BaSr7Co2Fe6O24 (Amm2)
functional: r2SCAN+U
Ba 5p orbital occupancy per atom: 5.9
band center ε_5p − EF of occupied Ba states: -10.14 eV
Co 3d orbital occupancy per atom: 6.7
band center ε_3d − EF of occupied Co states: -5.25 eV
Fe 3d orbital occupancy per atom: 5.6
band center ε_3d − EF of occupied Fe states: -5.92 eV

C5H6N6 (P2/c, No. 13)
functional: r2SCAN+rVV10
C 2p orbital occupancy per atom: 2.6
band center ε_2p − E_VBM of occupied C states: -4.79 eV
H 1s orbital occupancy per atom: 0.7
band center ε_1s − E_VBM of occupied H states: -5.65 eV
N 2p orbital occupancy per atom: 3.4
band center ε_2p − E_VBM of occupied N states: -3.41 eV